DFT results

## ordered CdS0.25Se0.25Te0.5 (R3m)
Stillinger-Weber (force field) results
bulk modulus: 48 GPa

## Y3RhGa3Si2 (P-62m)
SevenNet-0 (machine-learned potential) results
bulk modulus: 86 GPa

## HfTa2NbC4 (P4/mmm)
GGA-PBEsol results
bulk modulus: 312 GPa

## 4H-SiC, at 7.5 GPa
r²SCAN results
bulk modulus: 256 GPa
experimental value: SiC (4H, P63mc) at ambient pressure: bulk modulus = 220 GPa (300 K, adiabatic, from measured elastic constants)

## TiTaCr4 (F-43m)
GGA-PBEsol results
bulk modulus: 239 GPa

## AgZn2BO4 (I-42m)
PET-OMat-S (machine-learned potential) results
bulk modulus: 143 GPa

## Sn2PtS4Se2 (C2/m)
rVV10 results
bulk modulus: 39 GPa

## Nb6Mn4CoPd (I4/mmm)
GGA-PBEsol results
bulk modulus: 222 GPa

## LaRhGa5 (P4/mmm)
GGA-PBEsol results
bulk modulus: 90 GPa

## RbAgInF6 (C2)
GGA-PBEsol results
bulk modulus: 25 GPa

## Ti6Zn2AlIn3 (I4mm)
SevenNet-l3i5 (machine-learned potential) results
bulk modulus: 109 GPa

## TaIrSi (F-43m)
PET-OMat-S (machine-learned potential) results
bulk modulus: 205 GPa

## ordered AlAs0.8Sb0.2 (R3m)
SevenNet-0 (machine-learned potential) results
bulk modulus: 62 GPa

## ZrIn2Ga (P4/mmm)
GGA-PBEsol results
bulk modulus: 91 GPa

## TaIn3 (I4/mmm)
GGA-PBEsol results
bulk modulus: 106 GPa

## Y3GaSe2 (Immm)
GGA-PBEsol results
bulk modulus: 76 GPa